First-principles data

r2SCAN gives Ti$_4$Y$_2$O$_{11}$ in C2/c a 1D u$_{rms}$(Y) at 0 K of 0.038 angstrom, a 1D u$_{rms}$(Ti) at 0 K of 0.039 angstrom and a 1D u$_{rms}$(O) at 0 K of 0.056 angstrom. r2SCAN+U gives FeB$_4$O$_7$ in P2$_1$/m a high-frequency edge of the phonon DOS of 1336 cm^-1, an ω$_{LO}$,max at Γ of 1336 cm^-1, a mean vibrational frequency of 650 cm^-1, a Debye temperature from the mean lattice vibrational frequency of 1248 K, a width of the widest forbidden frequency range between phonon bands of 0 cm^-1 and a vibrational zero-point energy of 120.9 meV atom⁻¹. r2SCAN gives Al2S3 in Cc (at 600 K) an a-axis lattice thermal conductivity of a single 100 nm grain of 3.0 W/m·K, a b-axis lattice thermal conductivity of a single 100 nm grain of 2.3 W/m·K and an intragranular κ$_{lat}$ along the c axis (grain size 100 nm) of 4.0 W/m·K. r2SCAN+U predicts that Cr$_2$BaO$_4$ in Pmmn has a high-frequency edge of the phonon DOS of 655 cm^-1, a mean vibrational frequency of 360 cm^-1, a Debye temperature from the mean lattice vibrational frequency of 691 K, a width of the widest forbidden frequency range between phonon bands of 11 cm^-1, a vibrational zero-point energy of 67.0 meV atom⁻¹ and a constant-volume specific heat capacity at 298 K of 0.436 kJ/(kg K). r2SCAN predicts that Cu$_2$LaO$_4$ in I4$_1$/a (remark: without LO-TO splitting) has a highest-frequency Γ mode without LO–TO splitting of 612 cm^-1. r2SCAN+SOC gives hole-type charge carriers in double perovskite WCa$_3$O$_6$ (remark: The holes are so heavy that they may hop rather than move in bands, which the calculation assumes) a 900 K Seebeck coefficient when doped to 1e+18 carriers per cubic centimeter of 857 uV/K, a 900 K Seebeck coefficient when doped to 1e+19 carriers per cubic centimeter of 659 uV/K, a 900 K Seebeck coefficient when doped to 1e+20 carriers per cubic centimeter of 461 uV/K and a 900 K Seebeck coefficient when doped to 1e+21 carriers per cubic centimeter of 261 uV/K. r2SCAN+SOC gives hole-type charge carriers in SnSe$_2$ in R$\bar{3}$m (remark: The undoped crystal's own electrons and holes change the coefficient by 10 μV/K or more up to 10¹⁹ per cm³ at 600 K and up to 10²⁰ at 900 K, and the second set's often at heavier doping and lower temperature too. Those values, of which some even have their sign reversed, hang on the gap, and on giving electrons and holes the same relaxation time. r2SCAN usually makes a gap too narrow. HSE06 gives these bands a gap of 0.95 eV) a (PF/τ)_max (300 K) of 66 ×10¹⁰ W/(m K² s), a (PF/τ)_max (600 K) of 110 ×10¹⁰ W/(m K² s) and a (PF/τ)_max (900 K) of 140 ×10¹⁰ W/(m K² s). r2SCAN gives MoZnMg$_2$N$_4$ in I$\bar{4}$2m (remark: signs depend on the cell's orientation) an electronic term of the EO tensor element r$_{41}$ of 1.55 pm/V and an electronic term of the EO tensor element r$_{63}$ of 1.27 pm/V.